Computed values

When Rb₂SeBr₄ (I4/mmm, no. 139) is calculated with HSE06, the length of lattice vector a is 7.779 Å, the c-axis lattice parameter is 9.241 Å, the ρ is 3.382 g/cm^3 and the average nearest-neighbor distance is 2.884 Å.
We ran PET-OMAD-S (machine-learned potential) on BaCdW2O8 (I-4m2) and found that its frequency of the lowest Γ-point optical mode (negative values denote imaginary frequencies) is -117.9 cm-1.
We ran M08-HX on Sr2AuO2Br (R-3m) (on the lattice of Sr2AgO2Br) and found that its calculated minimum direct energy gap is 6.399 eV.
We ran optB88-vdW on Ti₂SnS₅Se (P3m1, no. 156) and found that its atomic volume is 21 Å^3/atom.
We ran LDA on InGa₃PSb₃ (Cm, no. 8) and found that its atomic volume is 22 Å^3/atom.
When Li3BrICl (Cc) (-1.5% biaxial strain in the (100) plane) is calculated with PET-OMAD-S (machine-learned potential), the strain energy is 1.217 meV per atom and the mean in-plane normal stress in the tension-positive convention is -0.536 GPa.
We ran HSE06 on MgRhPdZn (F4̄3m, no. 216) (remark: without LO-TO splitting) and found that its top zone-centre optical mode is 297 cm-1.
When Sc3In2N5 (Immm) is calculated with r²SCAN, the atomic volume is 12 Å^3/atom.
We ran r²SCAN on HfMnGe (P6̄2m, no. 189) (remark: doubtful: two programs disagree under PBEsol) and found that its spin polarization around the Fermi energy is -11.01 % and its largest single-site spin moment (m_max) is 3.445 μ_B.
We ran PBEsol on MgZn₃S₂Se₂ (Amm2, no. 38) (remark: without LO-TO splitting) and found that its top zone-centre optical mode is 353 cm-1.
When Sr₂SH₂ (I4/mmm, no. 139) is calculated with B1WC, the calculated band gap is 3.6 eV.
When Ba₄P₂IBr (P2/m, no. 10) is calculated with PBEsol, the frequency of the lowest Γ-point optical mode (negative values denote imaginary frequencies) is 46.80 cm-1.